At the PBEsol ΔSCF on r²SCAN+rVV10 geometries level, a surface Hf atom (bonded to 6 O, and to F of the adsorbate; 3.1 Å below the adsorbate-free surface's top heavy atom) beside intact adsorbed MoF6 on amorphous HfO2 with 6.7 OH per nm² (coverage 0.84 per nm²) (remark: its lab check passed, but had no case like this; one small patch, and a learned potential made the glass; partly dissociated, with a bond stretched by over 18%; a bond of the surface opens; less sure for a transition metal in a compound) shows a core-level Hf 4f7/2 binding-energy shift (relative to the substrate's own line) of 0.65 eV.